Calculated properties

According to r2SCAN, an O atom (bonded to 4 Zn; 3.14 Å from the defect) at interstitial H (charge -1; as H on metal; nearest metals Zn at 1.6 Å, Zn at 1.8 Å, In at 2.2 Å, Zn at 2.6 Å and Zn at 3.4 Å) in amorphous In-Zn-O with In:Zn = 1:3 (remark: not checked against measurements; a learned potential made the glass; usually not the lowest form at this charge; includes a lasting rearrangement of the glass; without the cell's charged background, about 0.2 eV higher per unit of positive charge; with the core hole its sign may differ) has an initial-state O 1s binding-energy shift (relative to its element's mean in the defect-free film) of 0.26 eV and an initial-state O 1s binding-energy shift (relative to the same atom without the defect) of 0.28 eV.
According to r2SCAN, an O atom (neighbours In at 2.12 Å (which has 6 O), In at 2.14 Å (6 O), In at 2.18 Å (5 O), In at 2.28 Å (4 O); 3.66 Å from the defect) at an O vacancy (charge 0; the missing O was bonded to 3 In; nearest metals In at 1.7 Å, In at 2.0 Å, In at 2.6 Å, Zn at 3.3 Å and In at 3.6 Å) in amorphous 3:1:1 indium-gallium-zinc oxide (remark: not checked against measurements; a learned potential made the glass; with the core hole its sign may differ) has an initial-state O 1s binding-energy shift (relative to its element's mean in the defect-free film) of -0.25 eV and an initial-state O 1s binding-energy shift (relative to the same atom without the defect) of -0.25 eV.
According to r2SCAN, an O atom (bonded to 2 In and 1 Ga; 3.31 Å from the defect) at interstitial H (charge -1; as H on metal; nearest metals Zn at 1.6 Å, In at 2.3 Å, In at 2.6 Å, Ga at 3.4 Å and In at 3.6 Å) in amorphous 2:2:1 indium-gallium-zinc oxide (remark: not checked against measurements; a learned potential made the glass; usually not the lowest form at this charge; without the cell's charged background, about 0.2 eV higher per unit of positive charge; with the core hole its sign may differ) has an initial-state O 1s binding-energy shift (relative to its element's mean in the defect-free film) of 0.33 eV and an initial-state O 1s binding-energy shift (relative to the same atom without the defect) of 0.02 eV.
According to r2SCAN, an O atom (bonded to 1 In, 2 Ga and 1 Zn; 2.90 Å from the defect) at interstitial H (charge +1; as a hydroxyl; nearest metals Ga at 2.4 Å, Zn at 2.6 Å, Ga at 2.6 Å, In at 2.7 Å and In at 2.7 Å) in non-crystalline InGaZnO4 formed by cooling at 270 kelvin per picosecond (remark: not checked against measurements; a learned potential made the glass; without the cell's charged background, about 0.2 eV higher per unit of positive charge; with the core hole its sign may differ) has an initial-state O 1s binding-energy shift (relative to its element's mean in the defect-free film) of 0.53 eV and an initial-state O 1s binding-energy shift (relative to the same atom without the defect) of -0.04 eV.